DFT results

Task: estimate the r²SCAN result for RbKH2I4 in I222.
Answer: density ρ 3.588 g/cm3, mean NN distance 2.374 angstrom, cell parameter a 8.126 angstrom, lattice constant b 8.127 angstrom, lattice parameter c 8.888 angstrom and mean distance d_avg of the 4 nearest atoms from the K site 3.757 angstrom

Task: estimate the GGA-PBEsol result for Ca2PdNiZn in Imm2 (+3% (001) biaxial strain, out-of-plane dimension fixed).
Answer: lowest optical phonon frequency at Γ (imaginary shown as negative) 97.28 cm^-1